Simulation summary

Task: estimate the DFT (r2SCAN) result for SrRu2GeN (Cmcm).
Answer: nitrogen electric field gradient (V_zz) -2.14 ×10²¹ V/m², EFG asymmetry (N) 0.61, magnitude of C_Q(N) 1.06 MHz and highest NQR transition frequency for N 0.957 MHz